Computed values

| crystal | symmetry | case | functional | remark | E_bind ((Mg(Hf)–N(O))⁺ from Mg(Hf)²⁻ + N(O)³⁺, energy cost of separating the pair) [eV] |
|---|---|---|---|---|---|
| monoclinic HfO2 | P21/c | Mg on Hf's site next to N on O's site | PBE0 | the host may rearrange around N_O(+3) | 2.83 |